Simulation summary

Task: estimate the HSE06 ΔSCF on r²SCAN+rVV10 geometries result for an Al atom (in C4H13AlNO; bonded to H, O and N, and to 3 O of the surface) of the adsorbed product of the step O-AlH2(NEtMe2)* + H2O → O-AlH(OH)(NEtMe2)* + H2 (earlier: AlH3(NEtMe2) binds at O-H and loses H as H2) on hydroxylated α-Al₂O₃ (0001) facet with bridge-bonded OH at a surface concentration of 15.3/nm² (coverage 0.73 per nm²) (remark: its lab check passed, but had no case like this; the product may have lower forms).
Answer: core-level Al 2p3/2 binding-energy shift (relative to the substrate's own line) -0.11 eV